At the optB88-vdW level, Au₂CoSn (F-43m) shows a DOS within ~0.2 eV of EF of 0.846 states/eV per atom, a mean Fermi velocity ⟨vF⟩ of 3.578 10⁵ m/s, a spin polarisation near the Fermi level of -48.82 % and a maximum atom-resolved spin moment of 1.172 Bohr magnetons.
According to MACE-MPA-0 (machine-learned potential), CdAl₂C (P6₃/mmc) has a bulk modulus K of 88 GPa.
At the HSE06 level, MgPd₆Ga (P4/mmm) (remark: doubtful: the k-mesh, or the interpolation on it, may be too coarse) shows a single-crystal elastic constant C33 of 168.3 GPa and a single-crystal elastic constant C44 of 72.29 GPa.
According to HSEsol, TiMnAu₆ (C2/m) has a computed electronic band gap of 0.00 eV.
At the PBEsol+D3 level, K2NiF4-type Ca2GeO4 (I4/mmm) shows an average electron effective mass of 0.41 m0.
At the r2SCAN level, a freestanding sheet of SnMoS₄ (+1.6% biaxial strain in its plane) shows a strain energy Es of 4.366 meV per atom and an average in-plane stress (tensile positive) of 1.300 N/m.
According to HSE06+D3, PN₂Cl₅ (P1) has a length of lattice vector a of 6.100 Å, a unit cell dimension b of 6.182 Å, a c-axis length of 6.517 Å, a mass density of 1.698 g/cc, an average distance from each atom to its closest neighbor of 1.812 Å and a shortest bond length from N to its first coordination sphere of 1.102 Å.
At the WC level, Mg4PtRh (Cmmm) (remark: doubtful: it includes the strain energy of another functional's geometry) shows a heat of formation of -0.50 eV atom⁻¹.